At the BEEF-vdW on rescaled rev-vdW-DF2 geometries level, a substitutional Ni atom in the top layer of Ru(101̄1) (remark: the same calculation in rev-vdW-DF2 missed its lab check on pure metals) shows a substitution energy (Ni taken from ferromagnetic solid Ni, Ru returned to solid Ru) of -0.25 eV and a segregation energy (from the like site 4.4 Å deep, negative if this site is favored) of -0.62 eV. At the hybrid DFT (HSE06) level, an N atom (bonded to 2 Si at 1.66 to 1.70 Å and 1 As at 2.04 Å; bonded to the added As; 1.8 Å into the amorphous Si3N4 from the interface) at a Si dangling bond (backed by two N and one O) with As in place of the Si (charge 0; 0.4 Å into the amorphous Si3N4 from the interface) in a stack of SiO₂/Si₃N₄ interface (remark: one small model of the interface) shows an intrinsic-atomic-orbital (IAO) charge of N (ground state) of -1.05 e. According to DD-RSH-CAM, a lithium interstitial defect (Liᵢ) in Al₇BN₈ [Cm, monoclinic] (ordered alloy) has a distance from the Li atom to its nearest neighbour, N (charge +1) of 1.83 Å and a distance from the Li atom to its nearest neighbour, N (charge 0) of 1.81 Å. At the PBEsol on HSE06 geometries level, a carbon interstitial defect (Cᵢ) in Ge (at the measured lattice, charge +1, spin 1/2, about C2v symmetry, nucleus: Ge with 4 Ge at 2.39 to 2.45 Å, 3.53 Å from the atom with the most spin, mean of 2 alike) (remark: the isotropic part lacks core polarization) shows an isotropic ⁷³Ge hyperfine coupling a of -15.3 MHz and an axial ⁷³Ge hyperfine coupling b (A∥ = a + 2b) of -2.23 MHz. At the rev-vdW-DF2//r²SCAN+rVV10 level, the reaction C2H5* + H* → C2H6(g) (recombinative desorption) at two top atoms that face each other across a trough (Ga-C2H5 and P-H) on otherwise clean GaP(110) (1.25 nm² cell) (remark: not checked against measurements) shows a reaction energy (to the separated products) of -0.28 eV, a reaction energy (to the adsorbed products, before desorption) of -0.52 eV and a desorption energy of the gaseous product of 0.24 eV. At the DFT (r2SCAN) level, an O atom (of a hydroxyl; neighbours Ga at 2.04 Å (which has 5 O), In at 2.19 Å (6 O), In at 2.27 Å (4 O); H at 0.983 Å; 0.98 Å from the defect) at interstitial H (charge -1; as a hydroxyl; nearest metals Ga at 2.5 Å, Ga at 2.6 Å, Ga at 2.6 Å, In at 2.8 Å and In at 2.8 Å) in non-crystalline In–Ga–Zn oxide with [In]:[Ga]:[Zn] = 3:2:1 (remark: such values missed their lab check; a learned potential made the glass; it may ionize in a larger cell; metals trap two of the electrons, and in HSE06 such forms are almost never as stable as charge +1; includes a lasting rearrangement of the glass) shows a quadrupole coupling C_Q of ¹⁷O of -5.06 MHz and a field-gradient asymmetry η of 0.39. According to transition-state theory on r²SCAN+rVV10, the etch step (*Si)2(*SiH)Si• + HCl(g) → (*Si)2(*SiH)SiCl + H(g) (the dangling bond taking Cl from HCl) on H-terminated Si(100)-(2×1) (one H per dimer atom) (in-plane cell area of 1.18 nm²) (remark: this method missed its lab check on barriers; semilocal DFT tends to lower or remove radicals' barriers) has a log10 of the rate of crossing the barrier in s⁻¹ (from the gas at 1 Torr, per free site, 25 °C) of -3.3, a log10 of the rate of crossing the barrier in s⁻¹ (from the gas at 1 Torr, per free site, 250 °C) of -0.1, a log10 of the rate of crossing the barrier in s⁻¹ (from the gas at 1 Torr, per free site, 600 °C) of 1.7, a log10 of the rate constant of crossing the barrier in s⁻¹ (from the adsorbed state, 25 °C) of 2.2 and a log10 of the rate constant of crossing the barrier in s⁻¹ (from the adsorbed state, 250 °C) of 6.9. According to r²SCAN + T-matrix and Boltzmann transport, a gold interstitial defect (Auᵢ) in 4H-SiC (4H phase, 1 × 10^20 cm^-3 of defects with charge +1, ignoring phonon scattering by free carriers) (remark: this method missed its lab check on dopants that give free carriers; the defect's scattering is probably a little low; rough, as a distortion around the defect is nearly unstable; its structure depends on the supercell's size) has a mean phonon-defect scattering rate from the force-constant change alone (2 THz) of 54 ns⁻¹, a mean phonon-defect scattering rate from the force-constant change alone (3 THz) of 86 ns⁻¹, a mean phonon-defect scattering rate from the force-constant change alone (4 THz) of 23 ns⁻¹, a mean phonon-defect scattering rate from the force-constant change alone (6 THz) of 60 ns⁻¹, a mean phonon-defect scattering rate from the force-constant change alone (8 THz) of 130 ns⁻¹ and a mean phonon-defect scattering rate from the force-constant change alone (12 THz) of 140 ns⁻¹. At the ωB97M-V//ωB97X-D3(BJ) level, the gas-phase ligand exchange WH2Cp2 + Al(C2H5)3 → WH(C2H5)Cp2 + AlH(C2H5)2 (remark: not checked against measurements) shows a reaction enthalpy at 298 K of 62.2 kJ/mol, a Gibbs energy of reaction at 100 °C and 1 bar of 63.9 kJ/mol, a Gibbs energy of reaction at 200 °C and 1 bar of 63.6 kJ/mol, a Gibbs energy of reaction at 300 °C and 1 bar of 63.3 kJ/mol and a Gibbs energy of reaction at 400 °C and 1 bar of 62.8 kJ/mol. At the LAK on r²SCAN geometries level, a Zn atom (bonded to 4 O; 2.42 Å from the defect) at an O vacancy holding two H (charge +2; as one H on metal and a hydroxyl; the missing O was bonded to 2 Ga and 1 Zn; nearest metals Ga at 1.9 Å, Ga at 2.2 Å, Zn at 2.6 Å, Ga at 3.0 Å and Ga at 3.6 Å) in non-crystalline In–Ga–Zn oxide with [In]:[Ga]:[Zn] = 1:4:1 (remark: such values missed their lab check; a learned potential made the glass) shows a quadrupole coupling C_Q of ⁶⁷Zn of 22.1 MHz. At the hybrid DFT (HSE06) level, a substitutional potassium impurity at the aluminum site (KAl) in AlN (spin magnetic moments of 1 and 0 μB in charge states -1 and -2, respectively) (remark: the carrier changes its orbital on the way; from an extrapolated curve; such barriers missed their lab check, and real ones can be far lower) shows a classical capture barrier from the configuration-coordinate curves (hole capture at charge -2) of 0.69 eV. At the harmonic transition-state theory on r²SCAN+rVV10//rev-vdW-DF2 level, bond scission in HCOOH* to give HCO* and OH* on Mo(110) with a pre-existing (CH₃)₃CN adlayer of density 1.7 nm⁻² (A = 1.75 nm²) (remark: the same calculation in rev-vdW-DF2 missed its lab check on clean surfaces' barriers) shows a log10 of the forward rate constant in s⁻¹ (200 °C) of 10.9, a log10 of the forward rate constant in s⁻¹ (300 °C) of 11.4, a log10 of the forward rate constant in s⁻¹ (400 °C) of 11.7 and a log10 of the backward rate constant in s⁻¹ (300 °C, per site at unit coverages) of -4.2. According to r²SCAN+rVV10, Ni on S's site in free-standing monolayer 1T-HfS2 (remark: not checked against measurements) has a formation energy when neutral (from fcc Ni and α-S) of 4.29 eV. According to PBEsol on rescaled r²SCAN geometries, a free-standing 3.11 nm thick (110) film of CuAl2 [I4/mcm] (29 atomic layers, both faces Al-terminated and cut 1.35 Å above the next Al layer, with 4.9 O atoms/nm² adsorbed in an ordered layer on the top face, 300 K, current along [1-1-1]) (remark: not checked against measurements) has a ballistic conductance per width of 25.4 G₀/nm, a ballistic conductance per cross-sectional area of 0.631 ×10¹⁵ S/m², a ratio to the bulk's ballistic conductance per area of 0.642, a ratio to the bulk's conductivity (at the same constant relaxation time) of 0.463 and a ratio to the clean film's ballistic conductance (along the same crystal direction) of 0.771. According to RPBE//r²SCAN+rVV10, the reaction O-H* + MgCp2 → O-Mg(C5H5)* + CpH (first ligand exchange) on β-phase Ga₂O₃(010) surface after hydroxylation, with areal densities of 5.8 nm⁻² for terminal OH and 5.8 nm⁻² for bridging OH (surface supercell of 1.37 nm²) (remark: r2SCAN+rVV10 missed its lab check on barriers; a higher saddle may lie on the way; the path ends above the lowest product, and the step's own rise may be far lower) has an overall barrier (largest rise from any state to a later one, desorption included) of 0.61 eV. At the DD-RSH-CAM level, a substitutional lithium impurity at the aluminum site (LiAl) in rhombohedral perovskite LaAlO₃ (remark: r2SCAN misplaces the host's 4f levels; the host's gap may be too wide) shows a transition level above valence band (+2/0) of 1.28 eV, a transition level below conduction band (+2/0) of 5.13 eV, a transition level above valence band (0/-2) of 1.51 eV and a transition level below conduction band (0/-2) of 4.91 eV. According to rev-vdW-DF2, a bilayer of ZrSSe (Se-Zr-S from the bottom) on GaSe sliding from AbbA BaC to AbbA CbA stacking (sites labeled bottom to top, uppercase for anions and lowercase for cations, strained to the same lattice parameter) (remark: not checked against measurements) has a lattice constant of 3.748 Å, a change in the electrostatic potential step (vacuum above minus below) of -66.1 mV and a switchable 2D polarization (half the magnitude of the change in the vertical dipole per area) of 0.293 pC/m. At the DFT (r2SCAN) level, decohesion at a (111) layer of palladium atoms substituting for rhodium in Rh [Fm3̄m, cubic] (4.0 Pd atoms/nm² (1 per 4 primitive surface cells), charge-neutral supercell, cleaved between atomic layers 2.19 Å apart) (remark: r2SCAN probably overstates the clean faces' magnetism) shows a traction (at a rigid opening of 0.25 Å) of 27.6 GPa, a traction (at a rigid opening of 0.45 Å) of 32.3 GPa, a traction (at a rigid opening of 0.65 Å) of 30.4 GPa, a traction (at a rigid opening of 0.9 Å) of 25.0 GPa, a traction (at a rigid opening of 1.4 Å) of 13.9 GPa and a traction (at a rigid opening of 2.2 Å) of 4.56 GPa. According to DFT (PBEsol), Pca2₁ Hf₀.₇₅Zr₀.₂₅O₂ with 3.12% Ca on cation sites, compensated by vacancies on 1.56% of O sites (fully relaxed (zero stress), one Hf₂₃Zr₈CaO₆₃ SQS realization, single ferroelectric domain, Voigt axes 1 ∥ long lattice vector and 3 ∥ P counted from fluorite) (remark: not checked against measurements) has a piezoelectric constant e33 of -1.27 C/m², a piezoelectric constant e31 of -1.28 C/m², a piezoelectric constant e32 of -1.46 C/m², a piezoelectric constant e15 of -0.19 C/m² and a piezoelectric constant e24 of 0.65 C/m². At the HSE06-D3(BJ) level, the band of the Si-N stretch of NH2 bonded to Hf and Si (2 modes per cell) at the reacting site after the step N-H* + HfCl4 → N-HfCl3* + HCl on α-cristobalite SiO₂(101) surface with 4.9 NH₂/nm² (simulation cell of 1.6 nm²) (remark: such values missed their lab check in r2SCAN+rVV10; one of several forms of this termination; the product may have lower forms) shows a harmonic wavenumber (intensity-weighted mean) of 836 cm-1. At the B3LYP-D4/C-PCM with 12 explicit outer waters level, aqueous [Mn(H3SiO4)2(H2O)4] (octahedral, sextet, ligand bound by 2 O, protonated at O ×6; ligand, in any protonation state: silicate) shows a mean bond length from Mn to the ligand's O of 2.094 Å, a mean bond length from Mn to water of 2.315 Å, a number of hydrogen bonds donated to the outer waters of 11 and a number of hydrogen bonds accepted from the outer waters of 7. At the DFT (r2SCAN) level, interstitial Pd in WN [Pm-3m] (remark: not checked against measurements; it pushes an atom of W off its site) shows a solution energy (against bulk Pd) of 3.97 eV. At the r²SCAN+rVV10 level, a ferroelectric Pca2_1 Hf₀.₅Zr₀.₅O₂(001) film sandwiched between W(110) electrodes under short-circuit conditions (8 cation planes thick, ordered alloy, bcc W strained to fit the film, abrupt single-domain model, polarization counted from cubic fluorite, with Mo in place of all the outermost cations and 1 O added for each outermost cation at its top interface, polarized toward the top interface) (remark: the same calculation in HSE06 missed its lab check) shows an electron barrier (interface that the polarization points away from) of 1.58 eV, an electron barrier (interface that the polarization points toward) of 2.22 eV, a hole barrier (interface that the polarization points away from) of 3.04 eV and a hole barrier (interface that the polarization points toward) of 2.41 eV. At the r²SCAN on HSE06 geometries level, the scandium–lanthanum complex (ScZr–LaZr) in monoclinic ZrO₂ (charge -1, spin 1/2, about C1 symmetry, nucleus: O with 3 Zr at 2.05 to 2.15 Å, 4.91 Å from the atom with the most spin) (remark: this charge is never the stable one) shows a quadrupole coupling eQVzz/h of ¹⁷O of -0.43 MHz and a net spin on the atom (in its Voronoi cell) of 0.019 electrons. At the rev-vdW-DF2 level, the surface reaction SiH₂I₂_ad → SiH₂I_ad + I_ad on Si-terminated CoSi₂(111) in the presence of 5.4 coadsorbed Co per nm² (A = 1.12 nm²) (remark: this method missed its lab check on clean surfaces' barriers; the saddle has no imaginary mode on a rigid slab; the barrier may be too low, as DFT didn't follow the whole path; an earlier saddle may be higher) shows a reverse activation barrier from the separately adsorbed products of 1.55 eV and an energy of the transition state relative to the gas-phase reactant of -2.70 eV. According to RPBE ΔSCF on r²SCAN+rVV10 geometries, a Cl atom (bonded to 2 Al) of intact adsorbed Al2Cl6 on bare Cu(111) slab (surface concentration Γ = 1.14 nm⁻²) (remark: its lab check passed, but had no case like this; partly dissociated, with a bond stretched by over 18%; at best metastable, as a reacted form is lower) has a core-level Cl 2p3/2 binding energy (from the Fermi level, calibrated to one measured line) of 200.03 eV. According to DFT (r2SCAN), a substitutional yttrium impurity at the cadmium site (YCd) in CdTe (net charge +1 e) (remark: such values missed their lab check, which had only other elements) has an initial-state Te 3d binding-energy shift from the perfect crystal (mean over 3 atoms 2.9 Å from the defect's centre) of 0.23 eV, an initial-state Te 3d binding-energy shift from the perfect crystal (one atom 3.0 Å from the defect's centre) of 0.23 eV and an initial-state Cd 3d binding-energy shift from the perfect crystal (mean over 11 atoms 4.7 Å from the defect's centre) of 0.30 eV. At the DFT (r2SCAN) level, an unsupported 1.42-nm-thick nanosheet with (001) faces, made of Os₂Al₃ [I4/mmm, tetragonal] (10-atomic-layer slab, Al-terminated on both sides, unrelaxed spacing of 1.26 Å to the subsurface Os layer) (remark: not checked against measurements) shows an excess energy over the bulk crystal (0 K) of 0.189 eV/atom and an excess energy per nominal surface area (0 K) of 1.57 J/m². According to TASK, In on Si's site near the interface of amorphous SiO2 on amorphous InGaZnO4 (2.1 Å into the amorphous SiO2 from interface 2, at a site bonded to 4 O) (remark: one site in one model; shallow levels aren't counted; includes a wider rearrangement of the stack) has a stable charge with the Fermi level at the VBM of amorphous InGaZnO4 of 1 e and a stable charge with the Fermi level at the CBM of amorphous InGaZnO4 of -1 e. At the RPBE//rev-vdW-DF2 level, dissociation of adsorbed AlClF₂ into AlClF* and F* on Al-terminated Ni₂Al₃(101̄1) (remark: this method puts whole depositions too far uphill) shows a reaction energy (each species adsorbed separately) of 0.26 eV. At the r²SCAN ΔSCF on r²SCAN+rVV10 geometries level, a C atom (in C12H31MoN4; bonded to 3 H and N; C-N 1.46 Å; one of 3 alike) of reacted Mo(NtBu)2(NMe2)2 (turned into C12H31MoN4 (with H from the slab, on O)) on amorphous Al₂O₃ surface at a coverage of 7.2 OH per nm² (surface concentration Γ = 0.45 nm⁻²) (remark: its lab check passed, but had no case like this; one small patch, and a learned potential made the glass; the surface is metastable, as it has a lower form; other products may be lower) shows a core-level C 1s binding energy (from the vacuum level of the adsorbate-free surface, calibrated to one measured line) of 290.60 eV. At the DD-RSH-CAM level, Er on Mo's site in 3R-MoS2 [R3m] (remark: a charge may not be stable; this method missed its lab check; 4f levels left out) shows a transition level above valence band (-2/-3) of 1.16 eV and a transition level below conduction band (-2/-3) of 0.16 eV.